Q: What does PBEsol on HSE06 geometries give for Mg at the B position in cubic boron nitride (charge 0, spin 1/2, about C3v symmetry, nucleus: B with 4 N at 1.55 to 1.57 Å, 2.74 Å from the atom with the most spin, mean of 3 alike)?
A: The isotropic ¹¹B hyperfine coupling constant is -2.70 MHz, the A_dip(¹¹B) (A∥ = A_iso + 2A_dip) is 0.39 MHz, the e²qQ/h for ¹¹B is -0.09 MHz and the net spin within the atom's Voronoi cell is -0.001 electrons.